Sr₃NiO₄ (Pm-3m), in the Sr₃PbO₄ lattice
functional: r2SCAN+rVV10
remark: doubtful
mean electron effective mass: 1.32 m_e

LiRhSi₂O₆ (R3)
functional: HSE06
mean electron effective mass: 2.33 m_e

Al₂PAs (Pmn2₁), ε_[010] = +2.4%, uniaxial
functional: OFR2
mean electron effective mass: 0.33 m_e

C2Cl16Si6 (P-1), at 4.5 GPa
functional: r2SCAN+D3(BJ)-ATM
mean electron effective mass: 0.98 m_e

C₆H₅NO₃ (P2₁/m), under 1 GPa pressure
functional: r2SCAN+D3(BJ)
mean electron effective mass: 1.87 m_e

Sn₂CdO₂I₂ (C2/m)
functional: rVV10
remark: doubtful
mean electron effective mass: 0.39 m_e

spinel zinc gallium oxide (Fd-3m), +1.6% uniaxial deformation along [001], cell otherwise fixed
functional: GLLB-SC
mean electron effective mass: 0.28 m_e

LuGa₂Al₄P₇ (Imm2), under 2 GPa pressure
functional: r2SCAN
mean electron effective mass: 1.94 m_e

Cd₃Be₃SSe₅ (Cm)
functional: PBEsol
mean electron effective mass: 0.16 m_e

Ba₂CdN₂ (I4/mmm)
functional: GLLB-SC
mean electron effective mass: 0.68 m_e

C₁₀H₈Br₂Cl₂N₂Pd (P-1)
functional: r2SCAN+D3(BJ)
remark: doubtful
mean electron effective mass: 7.72 m_e

C₁₀H₉BrClNO₂ (P2₁), under 2 GPa pressure
functional: r2SCAN+D3(BJ)
mean electron effective mass: 3.10 m_e

SNF₃ (Pnma)
functional: rev-vdW-DF2
mean electron effective mass: 0.89 m_e

SrInAlS₄ (P4/nbm)
functional: r2SCAN
mean electron effective mass: 0.35 m_e

C₈H₆Cl₂N₂ (Pca2₁)
functional: HSE06+D3
mean electron effective mass: 2.16 m_e

SrInAlSe₄ (P4/nbm)
functional: r2SCAN
mean electron effective mass: 0.29 m_e